Ga vacancy near the interface of Al2O3 on GaN(0001), 1.6 Å into the GaN from interface 2, the N face, (000-1), of GaN against Al2O3, at a site bonded to 4 N by HSE06 (remark: one site in one model; the defect moves or rebonds away from this site; not converged with the cell's size; this method missed its lab check) -> +4/+3 trap level above the GaN valence band edge 0.44 eV, distance below the GaN CBM of the Fermi level at which charge states +4 and +3 have equal formation energy 2.77 eV, (+4/+3) charge transition level above the VBM of amorphous Al<sub>2</sub>O<sub>3</sub> 1.89 eV, separation between the amorphous Al<sub>2</sub>O<sub>3</sub> conduction-band edge and the +4/+3 trap level, E<sub>C</sub> − E<sub>t</sub> 3.54 eV
N vacancy near the interface of SiO<sub>2</sub> deposited on the polar faces of GaN, 1.3 Å into the GaN from interface 1, the Ga face, (0001), of GaN against SiO2 by HSE06 (remark: one site in one model; the defect moves or rebonds away from this site; includes a wider rearrangement of the stack; this method missed its lab check) -> +1/0 trap level above the GaN valence band edge 2.79 eV, 0/-1 trap level above the GaN valence band edge 3.03 eV
interface-adjacent H interstitial at the coherent Al<sub>0.25</sub>Ga<sub>0.75</sub>N/GaN(0001) heterointerface, 5.3 Å into the GaN from interface 1, the Ga face, (0001), of GaN against Al0.25Ga0.75N, bonded to 1 N at charge +1, bonded to 3 Ga at charge -1 by HSE06 (remark: one site in one model; one charge is only metastable; this method missed its lab check) -> +1/0 trap level above the GaN valence band edge 3.72 eV, distance below the GaN CBM of the Fermi level at which charge states +1 and 0 have equal formation energy -0.51 eV, +1/0 trap level above the Al<sub>0.25</sub>Ga<sub>0.75</sub>N valence band edge 3.99 eV, distance below the Al<sub>0.25</sub>Ga<sub>0.75</sub>N CBM of the Fermi level at which charge states +1 and 0 have equal formation energy -0.27 eV
a Si dangling bond (backed by three N) with P in place of the Si near the interface of Si3N4 on the polar faces of GaN, 1.0 Å into the amorphous Si3N4 from interface 2, the N face, (000-1), of GaN against Si3N4 by HISS (remark: one site in one model; one charge is only metastable; the glass itself may hold the carrier; the same calculation in HSE06 missed its lab check) -> -1/-2 trap level above the GaN valence band edge 4.49 eV